Computed values

Within B3LYP-D4/C-PCM with 12 explicit outer waters, aqueous [Cr(H2O)6]³⁺ (octahedral, quartet) is found to have a mean bond length from Cr to water of 2.000 Å, a mean number of hydrogen bonds donated to the outer waters of 12 and a mean number of hydrogen bonds accepted from the outer waters of 2.3.
An O atom (bonded to 2 In and 1 Ga; 3.99 Å from the defect) at an O vacancy holding two H (charge 0; as two H on metals; the missing O was bonded to 1 Ga and 2 Zn; nearest metals Zn at 1.7 Å, Ga at 2.2 Å, Zn at 2.6 Å, Zn at 3.3 Å and Ga at 3.7 Å) in amorphous InGaZnO4 with a low mass density of 5.53 g cm⁻³ was studied in HSE06 on r2SCAN geometries (remark: such values missed their lab check; a learned potential made the glass; includes a lasting rearrangement of the glass), where its quadrupole coupling C_Q of ¹⁷O equals 6.24 MHz.
Within HSE06-D3(BJ)//r2SCAN+rVV10, the etch step (*O)3SiF + MeOH(g) → (*O)2SiF(OCH3) + *OH (MeOH breaking the Si-O back bond) on hydroxylated (101) face of α-cristobalite (SiO2) bearing 4.9 Q³ silanols per nm² (lateral cell size: 1.63 nm²) is found to have a theoretical gap of the thin slab with its surface states (before the step) of 7.75 eV, a highest occupied level of the slab (before the step, relative to vacuum) of -9.15 eV, a lowest unoccupied level of the slab (before the step, relative to vacuum) of -1.40 eV, a theoretical gap of the thin slab with its surface states (at the transition state) of 7.64 eV and a theoretical gap of the thin slab with its surface states (with the products adsorbed) of 7.52 eV.
A C atom (bonded to O and Ni; one of 4 alike) of gaseous tetracarbonylnickel (Ni(CO)4) (isolated molecular species) was studied in r2SCAN ΔSCF on r2SCAN+rVV10 geometries (remark: its lab check passed, but lacked some of these elements), where its core-level C 1s binding energy (from the vacuum level, calibrated to one measured line) equals 294.02 eV, its core-level C 1s binding-energy shift (relative to C bonded to 4 H in gaseous CH4) equals 3.18 eV, its initial-state part of the C 1s shift (relative to C bonded to 4 H in gaseous CH4) equals 4.19 eV and its final-state (screening) part of the C 1s shift (relative to C bonded to 4 H in gaseous CH4) equals -1.01 eV.
Within optB88-vdW//r2SCAN+rVV10, the reaction triazole → C2H2N3* + H* (by C-H scission; triazole = 1,2,4-triazole) on clean (0001) facet of Ru (1.01 nm² periodic slab model) (remark: not checked against measurements) is found to have a reaction energy (from the separated reactants to the adsorbed products, with the surface annealed) of -1.95 eV.
Within transition-state theory on rev-vdW-DF2//r2SCAN+rVV10, the reaction Si-H* + aniline → Si-NHPh* + H2 on silicon (100)-(2×1) surface in which every dimer carries one OH group and one hydrogen atom (OH always on the same side of the row) (supercell area 1.18 nm², p_gas = 10 Pa) (remark: this method missed its lab check on sticking probabilities; with estimated vibrations) is found to have a log10 of the net rate per site in s⁻¹, ignoring competing reactions (150 °C) of -13.1, a log10 of the net rate per site in s⁻¹, ignoring competing reactions (250 °C) of -10.8, a log10 of the net rate per site in s⁻¹, ignoring competing reactions (350 °C) of -9.1 and a log10 of the net rate per site in s⁻¹, ignoring competing reactions (450 °C) of -8.0.
Within r2SCAN + transition-state theory with r2SCAN vibrations, TiSi2 (Cmcm, no. 63) (0.2 atomic percent excess silicon) (remark: this method missed its lab check on diffusion in compounds; leaves out a mechanism that could be faster; a lower path may exist) is found to have a Arrhenius activation energy at 300 °C of the net-transport (not tracer) diffusivity of Si (along b) of 3.13 eV, a log10 of the net-transport (not tracer) diffusivity of Si in cm²/s at 100 °C (along b) of -41.5, a log10 of the net-transport (not tracer) diffusivity of Si in cm²/s at 300 °C (along b) of -26.7, a log10 of the net-transport (not tracer) diffusivity of Si in cm²/s at 400 °C (along b) of -22.7, a prefactor of the net-transport (not tracer) diffusivity of Si (along b) of 5 cm²/s and an activation volume of the net-transport (not tracer) diffusivity of Si (along b) of 1.33 atomic volumes.
Within rev-vdW-DF2, Ni5Al3 (Cmmm, no. 65) is found to have a formation energy of -0.57 eV/atom.